{"compound": "amorphous phase of In-Ga-Zn-O with 2:1:1 cation stoichiometry", "system": "O atom (bonded to 1 In and 2 Ga; 2.80 Å from the defect) at an O vacancy holding one H (charge -1; as H on metal; the missing O was bonded to 1 In and 2 Ga; nearest metals Ga at 1.9 Å, Ga at 2.0 Å, In at 2.3 Å, In at 3.0 Å and Zn at 3.5 Å)", "method": "r2SCAN", "remark": "such values missed their lab check; a learned potential made the glass; it may ionize in a larger cell; metals trap two of the electrons, and in HSE06 such forms are almost never as stable as charge +1", "quadrupole coupling C_Q of ¹⁷O [MHz]": -3.86, "field-gradient asymmetry η": 0.40}
{"compound": "amorphous phase of In-Ga-Zn-O with 2:3:1 cation stoichiometry", "system": "O atom (bonded to 2 In, 1 Ga and 1 Zn at 1.84 to 2.25 Å), non-defective cell, melt-quench realization 4", "method": "r2SCAN", "remark": "such values missed their lab check; a learned potential made the glass", "quadrupole coupling C_Q of ¹⁷O [MHz]": 1.89, "field-gradient asymmetry η": 0.73}
{"compound": "amorphous phase of In-Ga-Zn-O with 3:1:2 cation stoichiometry", "system": "O atom (bonded to 3 In and 1 Ga; 3.85 Å from the defect) at an O vacancy holding one H (charge -1; as H on metal; the missing O was bonded to 1 In and 2 Zn; nearest metals Zn at 1.8 Å, Zn at 2.0 Å, In at 2.1 Å, In at 3.3 Å and Ga at 3.4 Å)", "method": "LAK on r²SCAN geometries", "remark": "such values missed their lab check; a learned potential made the glass; it may ionize in a larger cell; metals trap two of the electrons, and in HSE06 such forms are almost never as stable as charge +1", "quadrupole coupling C_Q of ¹⁷O [MHz]": -2.22}
{"compound": "amorphous phase of In-Ga-Zn-O with 1:4:1 cation stoichiometry", "system": "O atom (bonded to 1 In, 1 Ga and 1 Zn at 1.80 to 2.09 Å), non-defective cell, melt-quench realization 7", "method": "HSE06 on r²SCAN geometries", "remark": "such values missed their lab check; a learned potential made the glass", "quadrupole coupling C_Q of ¹⁷O [MHz]": -5.89}
{"compound": "a-GaZnO (Ga:Zn = 1:5)", "system": "O atom (bonded to 4 Zn; 3.39 Å from the defect) at an O vacancy holding one H (charge +1; as H on metal; the missing O was bonded to 1 Ga and 2 Zn; nearest metals Ga at 1.7 Å, Zn at 1.9 Å, Zn at 2.1 Å, Ga at 3.2 Å and Zn at 3.2 Å)", "method": "HSE06 on r²SCAN geometries", "remark": "such values missed their lab check; a learned potential made the glass; the sign means little, as η is near 1", "quadrupole coupling C_Q of ¹⁷O [MHz]": -2.58}
{"compound": "a-InGaO (In:Ga = 1:2)", "system": "O atom (bonded to 2 In and 1 Ga at 1.85 to 2.12 Å), non-defective cell, melt-quench realization 4", "method": "HSE06 on r²SCAN geometries", "remark": "such values missed their lab check; a learned potential made the glass", "quadrupole coupling C_Q of ¹⁷O [MHz]": 5.48}
{"compound": "amorphous In-Ga-Zn oxide (In:Ga:Zn = 3:2:1)", "system": "O atom (bonded to 1 In and 2 Ga at 1.90 to 2.07 Å), defect-free, quenched sample 3", "method": "r2SCAN", "remark": "such values missed their lab check; a learned potential made the glass", "quadrupole coupling C_Q of ¹⁷O [MHz]": 4.15, "field-gradient asymmetry η": 0.44}
{"compound": "amorphous phase of In-Ga-Zn-O with 1:2:1 cation stoichiometry", "system": "O atom (neighbours Ga at 1.80 Å (which has 4 O), Zn at 1.96 Å (3 O), Ga at 2.07 Å (6 O); 2.69 Å from the defect) at an O vacancy holding two H (charge 0; as two H on metals; the missing O was bonded to 2 Ga and 1 Zn; nearest metals Ga at 1.7 Å, Zn at 2.6 Å, Ga at 2.6 Å, Ga at 3.1 Å and Ga at 3.1 Å)", "method": "HSE06 on r²SCAN geometries", "remark": "such values missed their lab check; a learned potential made the glass; includes a lasting rearrangement of the glass", "quadrupole coupling C_Q of ¹⁷O [MHz]": 5.60, "field-gradient asymmetry η": 0.54}
{"compound": "amorphous phase of In-Ga-Zn-O with 1:3:6 cation stoichiometry", "system": "O atom (bonded to 4 Zn; 2.97 Å from the defect) at two interstitial H from a split H2 (charge 0; as one H on metal and a hydroxyl; the metals nearest to either H are Zn at 1.7 Å, Zn at 1.8 Å, Ga at 2.3 Å, Zn at 2.5 Å and In at 2.7 Å)", "method": "r2SCAN", "remark": "such values missed their lab check; a learned potential made the glass", "quadrupole coupling C_Q of ¹⁷O [MHz]": -1.94, "field-gradient asymmetry η": 0.29}
{"compound": "amorphous phase of In-Ga-Zn-O with 4:1:1 cation stoichiometry", "system": "O atom (bonded to 2 Ga and 1 Zn; 3.28 Å from the defect) at an O vacancy holding one H (charge -1; as H on metal; the missing O was bonded to 2 In, 1 Ga and 1 Zn; nearest metals Zn at 2.0 Å, In at 2.2 Å, In at 2.3 Å, Ga at 2.5 Å and Ga at 3.3 Å)", "method": "HSE06 on r²SCAN geometries", "remark": "such values missed their lab check; a learned potential made the glass; it may ionize in a larger cell; metals trap two of the electrons, and in HSE06 such forms are almost never as stable as charge +1", "quadrupole coupling C_Q of ¹⁷O [MHz]": 5.31}
{"compound": "a-InZnO (In:Zn = 5:1)", "system": "O atom (bonded to 3 In and 1 Zn at 1.93 to 2.31 Å), non-defective cell, melt-quench realization 7", "method": "r2SCAN", "remark": "such values missed their lab check; a learned potential made the glass", "quadrupole coupling C_Q of ¹⁷O [MHz]": 1.29, "field-gradient asymmetry η": 0.86}
{"compound": "a-GaZnO (Ga:Zn = 2:1)", "system": "O atom (bonded to 3 Ga at 1.85 to 1.92 Å), non-defective cell, melt-quench realization 7", "method": "HSE06 on r²SCAN geometries", "remark": "such values missed their lab check; a learned potential made the glass", "quadrupole coupling C_Q of ¹⁷O [MHz]": 6.80}
{"compound": "amorphous phase of In-Ga-Zn-O with 2:1:2 cation stoichiometry", "system": "O atom (bonded to 3 In and 1 Zn; to 2 In and 2 Zn without the defect; 1.90 Å from the defect) at an O vacancy (charge +2; the missing O was bonded to 2 In and 1 Zn; nearest metals In at 1.7 Å, In at 2.4 Å, Zn at 2.8 Å, Ga at 3.1 Å and Zn at 3.5 Å)", "method": "HSE06 on r²SCAN geometries", "remark": "such values missed their lab check; a learned potential made the glass; the sign means little, as η is near 1", "quadrupole coupling C_Q of ¹⁷O [MHz]": -4.11}
{"compound": "a-GaZnO (Ga:Zn = 1:1)", "system": "O atom (of a hydroxyl; neighbours Ga at 1.88 Å (which has 5 O), Zn at 2.02 Å (4 O); H at 0.994 Å; 0.99 Å from the defect) at interstitial H (charge +1; as a hydroxyl; nearest metals Zn at 2.2 Å, Ga at 2.3 Å, Zn at 2.4 Å, Zn at 2.6 Å and Ga at 2.6 Å)", "method": "LAK on r²SCAN geometries", "remark": "such values missed their lab check; a learned potential made the glass; the sign means little, as η is near 1", "quadrupole coupling C_Q of ¹⁷O [MHz]": -5.22, "field-gradient asymmetry η": 0.80}
{"compound": "amorphous phase of In-Ga-Zn-O with 1:1:4 cation stoichiometry", "system": "O atom (bonded to 1 Ga and 2 Zn; 3.06 Å from the defect) at an O vacancy with one H 4.2 Å away (charge -1; as H on metal; the missing O was bonded to 4 Zn; the metals nearest to the vacant site are Zn at 1.5 Å, Zn at 1.7 Å, In at 2.1 Å, Zn at 2.7 Å and Zn at 3.3 Å)", "method": "HSE06 on r²SCAN geometries", "remark": "such values missed their lab check; a learned potential made the glass; it may ionize in a larger cell; metals trap two of the electrons, and in HSE06 such forms are almost never as stable as charge +1", "quadrupole coupling C_Q of ¹⁷O [MHz]": 5.24}
{"compound": "amorphous In-Ga oxide (In:Ga = 2:1)", "system": "O atom (bonded to 3 In at 2.05 to 2.15 Å), defect-free, quenched sample 6", "method": "r2SCAN", "remark": "such values missed their lab check; a learned potential made the glass", "quadrupole coupling C_Q of ¹⁷O [MHz]": 4.71, "field-gradient asymmetry η": 0.78}